DFT results

We ran DFT (PBEsol) on the (11-20) surface of AlBNP in P3m1 (6.3 Å film) and found that its E$_{vac}$ − E$_{VBM}$ is 5.31 eV.
We ran r²SCAN+rVV10 on substitutional S on the I site in CaI$_{6}$Mn$_{2}$ in No. 162 (1 in every 18 substituted) and found that its ΔE$_{sub}$ is 1.31 eV.